We ran DFT (r2SCAN) on an O atom (bonded to 3 In; 3.70 Å from the defect) at interstitial H (charge -1; as a hydroxyl; nearest metals Zn at 2.6 Å, In at 2.7 Å, In at 2.7 Å, Zn at 2.9 Å and In at 2.9 Å) in amorphous multicomponent oxide with In, Ga and Zn cations in a mole ratio of 2:1:2 (remark: such values missed their lab check; a learned potential made the glass; it may ionize in a larger cell; metals trap two of the electrons, and in HSE06 such forms are almost never as stable as charge +1) and found that its quadrupole coupling C_Q of ¹⁷O is 4.82 MHz and its field-gradient asymmetry η is 0.31.
When an O atom (neighbours Ga at 1.81 Å (which has 4 O), Ga at 1.81 Å (4 O), In at 2.46 Å (5 O); 2.62 Å from the defect) at interstitial H (charge -1; as H on metal; nearest metals In at 1.9 Å, In at 2.0 Å, Ga at 3.2 Å, Ga at 3.3 Å and Ga at 3.4 Å) in am-InGaZnO₄ is calculated with HSE06 on r²SCAN geometries (remark: such values missed their lab check; a learned potential made the glass; usually not the lowest form at this charge; includes a lasting rearrangement of the glass), the quadrupole coupling C_Q of ¹⁷O is 5.40 MHz and the field-gradient asymmetry η is 0.09.
We ran LAK on r²SCAN geometries on an O atom (bonded to 4 Zn; 2.90 Å from the defect) at interstitial H (charge +1; as a hydroxyl; nearest metals Zn at 2.4 Å, Zn at 2.6 Å, Zn at 2.6 Å, In at 2.7 Å and Zn at 2.8 Å) in amorphous indium-zinc oxide (1:2 In:Zn) (remark: such values missed their lab check; a learned potential made the glass) and found that its quadrupole coupling C_Q of ¹⁷O is 2.20 MHz.
When an O atom (bonded to 3 In; 3.14 Å from the defect) at an O vacancy (charge 0; the missing O was bonded to 3 Ga; nearest metals Ga at 1.5 Å, Ga at 1.7 Å, Ga at 2.5 Å, In at 3.0 Å and Ga at 3.3 Å) in amorphous In-Ga oxide (In:Ga = 1:1) is calculated with HSE06 on r²SCAN geometries (remark: such values missed their lab check; a learned potential made the glass), the quadrupole coupling C_Q of ¹⁷O is 4.37 MHz.
We ran DFT (r2SCAN) on an O atom (bonded to 2 In and 1 Ga at 1.89 to 2.31 Å) in amorphous multicomponent oxide with In, Ga and Zn cations in a mole ratio of 2:2:1 (defect-free, quenched sample 1) (remark: such values missed their lab check; a learned potential made the glass) and found that its quadrupole coupling C_Q of ¹⁷O is -3.68 MHz and its field-gradient asymmetry η is 0.79.
We ran LAK on r²SCAN geometries on an O atom (bonded to 3 In; to 3 In and 1 Zn without the defect; 2.50 Å from the defect) at interstitial H (charge +1; as a hydroxyl; nearest metals Zn at 2.4 Å, Zn at 2.4 Å, In at 2.7 Å, In at 2.8 Å and In at 2.8 Å) in amorphous In-Ga-Zn oxide (In:Ga:Zn = 2:1:3) (remark: such values missed their lab check; a learned potential made the glass) and found that its quadrupole coupling C_Q of ¹⁷O is 2.50 MHz.
When an O atom (bonded to 3 In; 2.70 Å from the defect) at interstitial H (charge -1; as H on metal; nearest metals In at 1.7 Å, In at 2.1 Å, Zn at 2.5 Å, In at 3.2 Å and In at 3.4 Å) in amorphous multicomponent oxide with In, Ga and Zn cations in a mole ratio of 2:1:1 is calculated with HSE06 on r²SCAN geometries (remark: such values missed their lab check; a learned potential made the glass; usually not the lowest form at this charge; includes a lasting rearrangement of the glass), the quadrupole coupling C_Q of ¹⁷O is 4.96 MHz.
When an O atom (bonded to 1 In and 3 Zn; 2.60 Å from the defect) at interstitial H (charge -1; as H on metal; nearest metals Zn at 1.7 Å, Ga at 1.7 Å, Zn at 2.3 Å, Zn at 2.7 Å and Ga at 3.1 Å) in amorphous multicomponent oxide with In, Ga and Zn cations in a mole ratio of 4:1:1 is calculated with LAK on r²SCAN geometries (remark: such values missed their lab check; a learned potential made the glass; usually not the lowest form at this charge), the quadrupole coupling C_Q of ¹⁷O is 2.02 MHz.
When an O atom (bonded to 2 In and 1 Ga at 1.82 to 2.10 Å) in amorphous multicomponent oxide with In, Ga and Zn cations in a mole ratio of 1:3:2 (defect-free, quenched sample 1) is calculated with HSE06 on r²SCAN geometries (remark: such values missed their lab check; a learned potential made the glass), the quadrupole coupling C_Q of ¹⁷O is 5.63 MHz.
When an O atom (bonded to 3 Ga; 3.72 Å from the defect) at interstitial H (charge -1; as H on metal; nearest metals Ga at 1.5 Å, Ga at 2.9 Å, Ga at 2.9 Å, Ga at 3.0 Å and Ga at 3.0 Å) in am-Ga₂O₃ is calculated with LAK on r²SCAN geometries (remark: such values missed their lab check; a learned potential made the glass; usually not the lowest form at this charge; includes a lasting rearrangement of the glass), the quadrupole coupling C_Q of ¹⁷O is 4.40 MHz.
We ran LAK on r²SCAN geometries on an O atom (neighbours In at 2.04 Å (which has 5 O), In at 2.08 Å (5 O), In at 2.11 Å (5 O); 2.85 Å from the defect) at an O vacancy holding one H (charge -1; as H on metal; the missing O was bonded to 2 In and 1 Zn; nearest metals In at 1.6 Å, In at 2.1 Å, In at 2.2 Å, Zn at 2.6 Å and Zn at 3.1 Å) in amorphous In-Ga-Zn oxide (In:Ga:Zn = 3:1:1) (remark: such values missed their lab check; a learned potential made the glass; it may ionize in a larger cell; metals trap two of the electrons, and in HSE06 such forms are almost never as stable as charge +1) and found that its quadrupole coupling C_Q of ¹⁷O is 4.50 MHz and its field-gradient asymmetry η is 0.61.
We ran LAK on r²SCAN geometries on an O atom (bonded to 4 Zn; 2.91 Å from the defect) at interstitial H (charge +1; as a hydroxyl; nearest metals Zn at 2.3 Å, Zn at 2.3 Å, Zn at 2.5 Å, Zn at 2.5 Å and In at 2.6 Å) in amorphous indium-zinc oxide (1:3 In:Zn) (remark: such values missed their lab check; a learned potential made the glass) and found that its quadrupole coupling C_Q of ¹⁷O is 5.15 MHz.
When an O atom (bonded to 1 In and 3 Ga; 2.96 Å from the defect) at interstitial H (charge -1; as a hydroxyl; nearest metals Ga at 2.5 Å, In at 2.5 Å, Ga at 2.5 Å, Ga at 2.8 Å and In at 2.9 Å) in amorphous In-Ga oxide (In:Ga = 1:5) is calculated with LAK on r²SCAN geometries (remark: such values missed their lab check; a learned potential made the glass; metals trap two of the electrons, and in HSE06 such forms are almost never as stable as charge +1), the quadrupole coupling C_Q of ¹⁷O is -2.14 MHz.
We ran LAK on r²SCAN geometries on an O atom (bonded to 2 Ga and 1 Zn; 3.52 Å from the defect) at interstitial H (charge -1; as H on metal; nearest metals Ga at 1.6 Å, Ga at 1.7 Å, Ga at 2.9 Å, Ga at 3.1 Å and Ga at 3.2 Å) in amorphous In-Ga-Zn oxide (In:Ga:Zn = 1:4:1) (remark: such values missed their lab check; a learned potential made the glass; usually not the lowest form at this charge; the sign means little, as η is near 1) and found that its quadrupole coupling C_Q of ¹⁷O is -4.55 MHz.
When an O atom (bonded to 2 Ga and 1 Zn; 2.88 Å from the defect) at interstitial H (charge -1; as a hydroxyl; nearest metals Zn at 2.4 Å, Ga at 2.5 Å, Zn at 2.5 Å, Zn at 2.5 Å and Ga at 3.0 Å) in amorphous Ga-Zn oxide (Ga:Zn = 1:2) is calculated with LAK on r²SCAN geometries (remark: such values missed their lab check; a learned potential made the glass; metals trap two of the electrons, and in HSE06 such forms are almost never as stable as charge +1), the quadrupole coupling C_Q of ¹⁷O is 4.73 MHz.
When an O atom (bonded to 2 Ga and 1 Zn at 1.84 to 1.89 Å) in amorphous multicomponent oxide with In, Ga and Zn cations in a mole ratio of 3:2:1 (defect-free, quenched sample 2) is calculated with LAK on r²SCAN geometries (remark: such values missed their lab check; a learned potential made the glass), the quadrupole coupling C_Q of ¹⁷O is 4.59 MHz.
When an O atom (bonded to 3 In; 3.22 Å from the defect) at an O vacancy holding one H (charge -1; as H on metal; the missing O was bonded to 2 In and 1 Ga; nearest metals Ga at 2.0 Å, In at 2.7 Å, In at 3.0 Å, In at 3.1 Å and In at 3.4 Å) in amorphous multicomponent oxide with In, Ga and Zn cations in a mole ratio of 10:1:1 is calculated with LAK on r²SCAN geometries (remark: such values missed their lab check; a learned potential made the glass; it may ionize in a larger cell; metals trap two of the electrons, and in HSE06 such forms are almost never as stable as charge +1; includes a lasting rearrangement of the glass), the quadrupole coupling C_Q of ¹⁷O is 3.67 MHz.
We ran LAK on r²SCAN geometries on an O atom (bonded to 2 In and 1 Zn; to 2 In and 2 Zn without the defect; 2.71 Å from the defect) at an O vacancy (charge 0; the missing O was bonded to 1 In and 3 Zn; nearest metals In at 1.5 Å, Zn at 1.5 Å, Zn at 2.4 Å, Zn at 2.9 Å and In at 3.5 Å) in amorphous multicomponent oxide with In, Ga and Zn cations in a mole ratio of 5:1:6 (remark: such values missed their lab check; a learned potential made the glass; it may ionize in a larger cell) and found that its quadrupole coupling C_Q of ¹⁷O is 5.41 MHz.
When an O atom (bonded to 3 In; 3.17 Å from the defect) at an O vacancy (charge 0; the missing O was bonded to 3 In; nearest metals In at 1.5 Å, In at 2.1 Å, In at 2.5 Å, Zn at 2.8 Å and Zn at 3.3 Å) in amorphous multicomponent oxide with In, Ga and Zn cations in a mole ratio of 4:2:3 is calculated with LAK on r²SCAN geometries (remark: such values missed their lab check; a learned potential made the glass; the sign means little, as η is near 1), the quadrupole coupling C_Q of ¹⁷O is 3.29 MHz.
When an O atom (bonded to 1 Ga and 3 Zn at 1.81 to 2.20 Å) in amorphous gallium-zinc oxide (1:5 Ga:Zn) (defect-free, quenched sample 1) is calculated with LAK on r²SCAN geometries (remark: such values missed their lab check; a learned potential made the glass), the quadrupole coupling C_Q of ¹⁷O is 3.17 MHz.
When an O atom (bonded to 3 In; 3.49 Å from the defect) at an O vacancy (charge +2; the missing O was bonded to 3 In and 1 Zn; nearest metals Zn at 2.5 Å, In at 2.6 Å, In at 2.7 Å, In at 2.7 Å and In at 3.0 Å) in amorphous indium-zinc oxide (5:1 In:Zn) is calculated with HSE06 on r²SCAN geometries (remark: such values missed their lab check; a learned potential made the glass), the quadrupole coupling C_Q of ¹⁷O is 4.14 MHz.
We ran HSE06 on r²SCAN geometries on an O atom (bonded to 2 In and 1 Ga; 3.59 Å from the defect) at interstitial H (charge -1; as H on metal; nearest metals In at 1.9 Å, Ga at 2.4 Å, In at 2.6 Å, Ga at 2.9 Å and In at 3.0 Å) in amorphous indium-gallium oxide (2:1 In:Ga) (remark: such values missed their lab check; a learned potential made the glass; usually not the lowest form at this charge) and found that its quadrupole coupling C_Q of ¹⁷O is 6.12 MHz.
When an O atom (bonded to 3 In at 2.09 to 2.14 Å) in amorphous indium-zinc oxide (2:1 In:Zn) (defect-free, quenched sample 2) is calculated with DFT (r2SCAN) (remark: such values missed their lab check; a learned potential made the glass), the quadrupole coupling C_Q of ¹⁷O is 5.59 MHz and the field-gradient asymmetry η is 0.55.
When an O atom (bonded to 4 In and 1 Zn; to 3 In and 1 Zn without the defect; 3.00 Å from the defect) at interstitial H (charge -1; as H on metal; nearest metals In at 1.8 Å, Ga at 2.0 Å, Ga at 2.6 Å, Zn at 2.8 Å and In at 3.4 Å) in amorphous multicomponent oxide with In, Ga and Zn cations in a mole ratio of 5:1:3 is calculated with HSE06 on r²SCAN geometries (remark: such values missed their lab check; a learned potential made the glass; usually not the lowest form at this charge), the quadrupole coupling C_Q of ¹⁷O is 3.42 MHz.